DFT results

## the aqueous cleavage of the Ga-N bond of Ga(OH)2(H2O)-NHGa(OH)2(H2O) (a cluster model of GaN) by water (helped by NH3), 3 further explicit waters, etchant at 1 mol/L, hydrolysis
r2SCAN-D4/SMD//B3LYP-D4 results
remark: this method missed its lab check; the metal has fewer neighbors than in many solids, so may react far more easily than its film; the metal may hold too few waters; ωB97M-V's barriers on metals are below measured ones; forms with a further bridge, which can be much lower, were left out
activation free energy at 25 °C (largest rise from the reactants or any earlier minimum): 58.8 kJ/mol
log₁₀(k_TST/s⁻¹) per bond (25 °C, [etchant] = 1 M): 2.5

## Si–O bond cleavage in Si(OH)₃-OZr(OH)₃ (zirconium silicate cluster model) by HF in aqueous solution, 3 additional explicit H₂O, etchant at 1 mol L⁻¹, associative reaction path
ωB97M-V/SMD//B3LYP-D4 results
remark: this method missed its lab check; the metal has fewer neighbors than in many solids, so may react far more easily than its film; the metal may hold too few waters; forms with a further bridge, which can be much lower, were left out
activation free energy at 25 °C (largest rise from the reactants or any earlier minimum): 64.8 kJ/mol
log₁₀(k_TST/s⁻¹) per bond (25 °C, [etchant] = 1 M): 1.4

## aqueous cleavage of the Si-O bond of Si(CH3)3-OSi(OH)3 (a cluster model of a silylated oxide or low-k film) by H3PO4, microsolvated by 3 additional H2O, c(etchant) = 1 mol/L, direct path without an adduct
LC-ωPBE-D3(BJ)/SMD//B3LYP-D4 results
remark: this method missed its lab check
activation free energy at 25 °C (largest rise from the reactants or any earlier minimum): 106.0 kJ/mol
log₁₀(k_TST/s⁻¹) per bond (25 °C, [etchant] = 1 M): -5.8

## aqueous scission of the gallium–oxygen bond in Ga(OH)F(H₂O)-OGa(OH)₂(H₂O) (a molecular model for Ga₂O₃) by HF in the presence of H₃O⁺, via initial addition of the incoming ligand to the metal, 1 M etchant as a preformed complex, 3 added explicit waters
LC-ωPBE-D3(BJ)/SMD//B3LYP-D4 results
remark: this method missed its lab check; the metal has fewer neighbors than in many solids, so may react far more easily than its film; the metal may hold too few waters; ωB97M-V's barriers on metals are below measured ones; forms with a further bridge, which can be much lower, were left out
activation free energy at 25 °C (largest rise from the reactants or any earlier minimum): 41.8 kJ/mol
log10 of the per-bond transition state theory rate in s⁻¹ at 25 °C with 1 M preformed etchant complex: 5.5

## H₂SO₄-assisted Si(OH)₃-N(SiH₃)₂ + H2O reaction (aqueous Si–N cleavage, silicon nitride cluster model), associative alternative to the most favorable pathway found, 1 M etchant as a preformed complex, 3 added explicit waters
LC-ωPBE-D3(BJ)/SMD//B3LYP-D4 results
remark: this method missed its lab check; ωB97M-V's Si-N barriers are far below those from measured etch rates
activation free energy at 25 °C (largest rise from the reactants or any earlier minimum): 54.3 kJ/mol

## oxidation of the Ge–H bond in the germanium cluster model Ge(GeH₃)(OH)₂-H by HO₂⁻ in water, 3 extra explicit H2O, [etchant] = 1 M, one-step oxidation, not the lowest path found
r2SCAN-D4/SMD//B3LYP-D4 results
remark: this method missed its lab check; ωB97M-V's barriers for Ge and SiGe are far above those from measured etch rates
activation free energy at 25 °C (largest rise from the reactants or any earlier minimum): 62.0 kJ/mol

## Si-N bond scission by aqueous H₂SO₄ in Si(NHSiH₃)₂F-NHSiH₃ (a model cluster for Si3N4), associative alternative to the most favorable pathway found, 1 M etchant as a preformed complex, 3 added explicit waters
LC-ωPBE-D3(BJ)/SMD//B3LYP-D4 results
remark: this method missed its lab check; ωB97M-V's Si-N barriers are far below those from measured etch rates
activation free energy at 25 °C (largest rise from the reactants or any earlier minimum): 47.7 kJ/mol

## aqueous Si-O scission with OH⁻ as the etching species (Si(OH)₃-OSiH₃ cluster for SiO₂), 2 additional explicit H₂O, etchant at 1 mol L⁻¹, associative reaction path
ωB97M-V/SMD//B3LYP-D4 results
remark: this method missed its lab check
activation free energy at 25 °C (largest rise from the reactants or any earlier minimum): 49.3 kJ/mol
log₁₀(k_TST/s⁻¹) per bond (25 °C, [etchant] = 1 M): 4.2
log10 of the dilute-limit bimolecular TST rate constant per bond in M⁻¹ s⁻¹ at 25 °C: 8.6

## the aqueous cleavage of the Si-N bond of SiH3-NHSiH3 (a cluster model of hydrogen-rich nitride or polysilazane) by HF with H3O⁺, 3 further explicit waters, etchant at 1 mol/L, its parts already together, an alternative to the lowest path found, associative path
ωB97M-V/C-PCM//B3LYP-D4 results
remark: this method missed its lab check; rough, as a constrained structure stands in for a saddle; ωB97M-V's Si-N barriers are far below those from measured etch rates
activation free energy at 25 °C (largest rise from the reactants or any earlier minimum): 24.9 kJ/mol

## aqueous Sc-O scission with OH⁻ as the etching species (Sc(OH)₂(H₂O)-OSc(OH)₂(H₂O) cluster for Sc₂O₃), 3 additional explicit water molecules, 1 M etchant, hydrolysis
PBE0-D3(BJ)/SMD//B3LYP-D4 results
remark: this method missed its lab check; the metal has fewer neighbors than in many solids, so may react far more easily than its film; the metal may hold too few waters; ωB97M-V's barriers on metals are below measured ones; forms with a further bridge, which can be much lower, were left out
activation free energy at 25 °C (largest rise from the reactants or any earlier minimum): 47.1 kJ/mol
log₁₀(k_TST/s⁻¹) per bond (25 °C, [etchant] = 1 M): 4.5

## cleavage by aqueous HF₂⁻ of the P–O bond in the PSG cluster model PO(OH)₂-OPO(OH)₂, plus 3 explicit H2O, etchant conc. 1 M, proceeding associatively on a path other than the lowest found
ωB97M-V/C-PCM//B3LYP-D4 results
remark: this method missed its lab check
activation free energy at 25 °C (largest rise from the reactants or any earlier minimum): 96.2 kJ/mol

## oxidation of the Si–Ge bond in SiGe (modeled by the cluster Si(GeH₃)(OH)₂-GeH₃) by H₂O₂ combined with NH₃ in aqueous solution, 3 extra explicit H2O, preassociated etchant at 1 mol/L, multistep oxidation
ωB97M-V/SMD//B3LYP-D4 results
remark: this method missed its lab check; ωB97M-V's barriers for Ge and SiGe are far above those from measured etch rates
activation free energy at 25 °C (largest rise from the reactants or any earlier minimum): 42.7 kJ/mol
log10 of the per-bond transition state theory rate in s⁻¹ at 25 °C with 1 M preformed etchant complex: 5.3

## aqueous Si-Si cleavage reaction between HF and the Si(SiH₃)₂(OH)-SiH₃ cluster model of silicon, 2 additional explicit H₂O, etchant at 1 mol L⁻¹, associative reaction path
ωB97M-V/C-PCM//B3LYP-D4 results
remark: this method missed its lab check
activation free energy at 25 °C (largest rise from the reactants or any earlier minimum): 120.6 kJ/mol
log₁₀(k_TST/s⁻¹) per bond (25 °C, [etchant] = 1 M): -8.3

## Si–O bond cleavage in the silicon oxynitride cluster model Si(NH₂)₂(OH)-OSiH₃ by H₃PO₄ in aqueous solution, plus 3 explicit H2O, etchant conc. 1 M, proceeding associatively on a path other than the lowest found
PBE0-D3(BJ)/SMD//B3LYP-D4 results
remark: this method missed its lab check
activation free energy at 25 °C (largest rise from the reactants or any earlier minimum): 82.7 kJ/mol

## the aqueous cleavage of the Sn-O bond of Sn(OH)2F-OSn(OH)3 (a cluster model of SnO2) by acid hydrolysis with H3O⁺, 3 further explicit waters, etchant at 1 mol/L, hydrolysis
ωB97M-V/SMD//B3LYP-D4 results
remark: this method missed its lab check; the metal has fewer neighbors than in many solids, so may react far more easily than its film; the metal may hold too few waters; ωB97M-V's barriers on metals are below measured ones; forms with a further bridge, which can be much lower, were left out
activation free energy at 25 °C (largest rise from the reactants or any earlier minimum): 45.5 kJ/mol
log₁₀(k_TST/s⁻¹) per bond (25 °C, [etchant] = 1 M): 4.8

## breaking of the Si–O bond by an aqueous HF₂⁻ ion in a Si(NH₂)₃-OSiH₃ cluster representing silicon oxynitride, plus 3 explicit H2O, etchant conc. 1 M, proceeding associatively on a path other than the lowest found
ωB97M-V/C-PCM//B3LYP-D4 results
remark: this method missed its lab check
activation free energy at 25 °C (largest rise from the reactants or any earlier minimum): 85.8 kJ/mol

## the aqueous cleavage of the Si-Si bond of SiH2(OH)-SiF3 (a cluster model of silicon) by HF2⁻, 3 further explicit waters, etchant at 1 mol/L, an alternative to the lowest path found, associative path
r2SCAN-D4/SMD//B3LYP-D4 results
remark: this method missed its lab check
activation free energy at 25 °C (largest rise from the reactants or any earlier minimum): 24.5 kJ/mol

## Si-N bond-breaking reaction in wet etching of silicon nitride (modeled as a Si(OH)₃-NH₂ cluster) by aqueous OH⁻ with N(CH₃)₄⁺, associative alternative to the most favorable pathway found, 1 M etchant as a preformed complex, 3 added explicit waters
r2SCAN-D4/SMD//B3LYP-D4 results
remark: this method missed its lab check; ωB97M-V's Si-N barriers are far below those from measured etch rates
activation free energy at 25 °C (largest rise from the reactants or any earlier minimum): 54.7 kJ/mol

## HF-assisted Si(OH)₃-NH₂ + H2O reaction (aqueous Si–N cleavage, silicon nitride cluster model), plus 3 explicit H2O, etchant conc. 1 M, proceeding associatively on a path other than the lowest found
ωB97M-V/C-PCM//B3LYP-D4 results
remark: this method missed its lab check; ωB97M-V's Si-N barriers are far below those from measured etch rates
activation free energy at 25 °C (largest rise from the reactants or any earlier minimum): 50.8 kJ/mol

## Si-N bond scission by aqueous HCl in Si(OH)₃-NH₂ (a model cluster for Si3N4), explicit solvation by 3 extra waters, 1 molar etchant in preassociated form, associative channel
ωB97M-V/SMD//B3LYP-D4 results
remark: this method missed its lab check; ωB97M-V's Si-N barriers are far below those from measured etch rates
activation free energy at 25 °C (largest rise from the reactants or any earlier minimum): 43.5 kJ/mol
log10 of the per-bond transition state theory rate in s⁻¹ at 25 °C with 1 M preformed etchant complex: 5.2

## aqueous reaction Si(OH)₃-NHSiH₃ + HF₂⁻ (Si–N scission, SiN_x cluster model), plus 3 explicit H2O, etchant conc. 1 M, proceeding associatively on a path other than the lowest found
LC-ωPBE-D3(BJ)/SMD//B3LYP-D4 results
remark: this method missed its lab check; ωB97M-V's Si-N barriers are far below those from measured etch rates
activation free energy at 25 °C (largest rise from the reactants or any earlier minimum): 68.0 kJ/mol

## aqueous In-P scission with OH⁻ as the etching species (In(OH)₂(H₂O)-PH₂ cluster for InP), 3 further explicit waters, etchant at 1 mol/L, an alternative to the lowest path found, hydrolysis
DLPNO-CCSD(T)/CBS//B3LYP-D4 plus ωB97M-V/SMD solvation results
remark: this method missed its lab check; the metal has fewer neighbors than in many solids, so may react far more easily than its film; the metal may hold too few waters; ωB97M-V's barriers on metals are below measured ones
activation free energy at 25 °C (largest rise from the reactants or any earlier minimum): 120.0 kJ/mol

## Ti-O hydrolysis step in acidic wet etching of TiO₂ (modeled by the Ti(OH)₃-OTi(OH)₃ cluster) with aqueous H₃O⁺, 3 additional explicit water molecules, 1 M etchant, hydrolysis
ωB97M-V/SMD//B3LYP-D4 results
remark: this method missed its lab check; the metal has fewer neighbors than in many solids, so may react far more easily than its film; the metal may hold too few waters; ωB97M-V's barriers on metals are below measured ones; forms with a further bridge, which can be much lower, were left out
activation free energy at 25 °C (largest rise from the reactants or any earlier minimum): 40.1 kJ/mol
log₁₀(k_TST/s⁻¹) per bond (25 °C, [etchant] = 1 M): 5.8

## neutral Ga–P bond hydrolysis in Ga(OH)₂(H₂O)–PH₂ (GaP cluster model) in water, no further explicit waters, etchant at 1 mol/L, hydrolysis
ωB97M-V/SMD//B3LYP-D4 results
remark: this method missed its lab check; the metal has fewer neighbors than in many solids, so may react far more easily than its film; the metal may hold too few waters; ωB97M-V's barriers on metals are below measured ones
activation free energy at 25 °C (largest rise from the reactants or any earlier minimum): 87.4 kJ/mol
log10 of the per-bond transition state theory rate in s⁻¹ at 25 °C in pure H2O: -2.5